| Crystal | Symmetry | System | Theory | Remark | Surface energy [J/m2] |
|---|---|---|---|---|---|
| ZrGe₂SiO₈(1 0 0) slab | Cmmm, no. 65 | 9.3 Å film | SCAN | doubtful: it includes the strain energy of another functional's geometry | 1.15 |
| MgPbS2 | Pmmn | (010) surface, 11.4 Å film | DFT-PBE | doubtful: it includes the strain energy of another functional's geometry | 0.18 |